Computed values

Q: What does r2SCAN meta-GGA give for a (100) film of Ta4Cr (about 7 Å thick ({210} on the underlying cubic axes), with V for the outermost Ta)?
A: The D(E) averaged from about 0.2 eV below to about 0.2 eV above E$_{F}$ is 1.045 states/eV per atom and the near-E$_{F}$ spin polarization is -9.52 %.

Task: estimate the DFT (PBEsol) result for the (100) facet of Fe$_{8}$Ir in I4/mmm (8.5 Å slab).
Answer: D(E) averaged from about 0.2 eV below to about 0.2 eV above E$_{F}$ 1.194 states/eV per atom, near-E$_{F}$ spin polarization -10.05 % and largest atomic spin magnetic moment 2.890 Bohr magnetons

Task: estimate the DFT (PBEsol) result for the (10-10) surface of LaAg2Sn in P63/mmc (12.4 Å film).
Answer: D(E) averaged from about 0.2 eV below to about 0.2 eV above E$_{F}$ 0.618 states/eV per atom

Q: What does DFT (PBEsol) give for the (001) surface of Au8In2Ge in Immm (17.7 Å film)?
A: The D(E) averaged from about 0.2 eV below to about 0.2 eV above E$_{F}$ is 0.346 states/eV per atom.

Task: estimate the DFT (PBEsol) result for the (001) facet of B31 RhGe (6.5 Å slab).
Answer: D(E) averaged from about 0.2 eV below to about 0.2 eV above E$_{F}$ 0.522 states/eV per atom

Task: estimate the r2SCAN meta-GGA result for Ta$_{2}$Rh$_{3}$ in Fdd2.
Answer: D(E) averaged from about 0.2 eV below to about 0.2 eV above E$_{F}$ 0.640 states/eV per atom

Q: What does r2SCAN meta-GGA give for the (100) facet of MgNb$_{2}$Ir$_{2}$ in P4/mbm (3.8 Å slab)?
A: The D(E) averaged from about 0.2 eV below to about 0.2 eV above E$_{F}$ is 1.363 states/eV per atom.

Q: What does r2SCAN meta-GGA give for the (11$\bar{2}$0) facet of Nb$_{2}$CSb in R$\bar{3}$m (11.4 Å slab)?
A: The D(E) averaged from about 0.2 eV below to about 0.2 eV above E$_{F}$ is 0.642 states/eV per atom.

Task: estimate the PBEsol+SOC result for ordered Fe$_{2}$Ga$_{0.5}$Al$_{2.5}$ in P4/mmm.
Answer: D(E) averaged from about 0.2 eV below to about 0.2 eV above E$_{F}$ 0.695 states/eV per atom, largest atomic spin magnetic moment 0.667 Bohr magnetons and largest absolute orbital contribution to an atom's magnetic moment 0.045 Bohr magnetons

Q: What does HSE06 hybrid DFT give for the (110) facet of ordered Hf$_{0.5}$Ti$_{0.5}$Si$_{2}$ in Pmma (7.6 Å slab)?
A: The D(E) averaged from about 0.2 eV below to about 0.2 eV above E$_{F}$ is 0.304 states/eV per atom.

Task: estimate the r2SCAN meta-GGA result for the (110) surface of RhCu4Zn5 in P4/mmm (8.3 Å film).
Answer: D(E) averaged from about 0.2 eV below to about 0.2 eV above E$_{F}$ 0.376 states/eV per atom

Task: estimate the HSE06 hybrid DFT result for the (0001) surface of Zn4Al3 in P63/m (4.6 Å film) (remark: doubtful).
Answer: D(E) averaged from about 0.2 eV below to about 0.2 eV above E$_{F}$ 0.375 states/eV per atom

Q: What does DFT (PBEsol) give for the (100) surface of tetragonal TmCo2Ge2 in I4/mmm (slab thickness = 3.9 Å) (remark: doubtful)?
A: The D(E) averaged from about 0.2 eV below to about 0.2 eV above E$_{F}$ is 2.593 states/eV per atom.

Task: estimate the TASK result for the (001) facet of IrInO$_{4}$ in P2$_{1}$/c (13.1 Å slab).
Answer: D(E) averaged from about 0.2 eV below to about 0.2 eV above E$_{F}$ 0.385 states/eV per atom

Task: estimate the HSE06 hybrid DFT result for the (100) facet of Pt$_{2}$Au$_{2}$Cu$_{3}$ in P$\bar{1}$ (8.1 Å slab).
Answer: D(E) averaged from about 0.2 eV below to about 0.2 eV above E$_{F}$ 0.283 states/eV per atom

Q: What does r2SCAN+SOC give for TiRu$_{2}$Pt$_{2}$Al$_{3}$ in P4mm?
A: The D(E) averaged from about 0.2 eV below to about 0.2 eV above E$_{F}$ is 0.284 states/eV per atom.

Task: estimate the rev-vdW-DF2 result for V$_{2}$RhGa in I4/mmm.
Answer: D(E) averaged from about 0.2 eV below to about 0.2 eV above E$_{F}$ 0.706 states/eV per atom

Task: estimate the BLYP result for the (100) facet of SrIr$_{2}$Si$_{2}$ in P4/nmm (6.2 Å slab).
Answer: D(E) averaged from about 0.2 eV below to about 0.2 eV above E$_{F}$ 0.453 states/eV per atom

Task: estimate the mBEEF result for the (110) facet of LaPd$_{2}$GeSb in P4/nmm (8.9 Å slab).
Answer: D(E) averaged from about 0.2 eV below to about 0.2 eV above E$_{F}$ 0.559 states/eV per atom

Task: estimate the mBEEF result for the (100) facet of Rh$_{2}$PdSn in I4/mmm (4.1 Å slab).
Answer: D(E) averaged from about 0.2 eV below to about 0.2 eV above E$_{F}$ 1.528 states/eV per atom

Q: What does vdW-DF give for Ni$_{3}$GeSi in P$\bar{6}$m2?
A: The D(E) averaged from about 0.2 eV below to about 0.2 eV above E$_{F}$ is 0.444 states/eV per atom.

Task: estimate the DFT (PBEsol) result for the (010) facet of Co$_{4}$PdNi in Amm2 (5.1 Å slab).
Answer: D(E) averaged from about 0.2 eV below to about 0.2 eV above E$_{F}$ 1.246 states/eV per atom, near-E$_{F}$ spin polarization -70.89 % and largest atomic spin magnetic moment 1.971 Bohr magnetons

Q: What does AM05 give for the (110) facet of TaPd in P4/mmm (3.9 Å slab)?
A: The D(E) averaged from about 0.2 eV below to about 0.2 eV above E$_{F}$ is 1.021 states/eV per atom.

Q: What does DFT (PBEsol) give for the (100) facet of Au$_{2}$Ag in Cmcm (10.2 Å slab)?
A: The D(E) averaged from about 0.2 eV below to about 0.2 eV above E$_{F}$ is 0.281 states/eV per atom.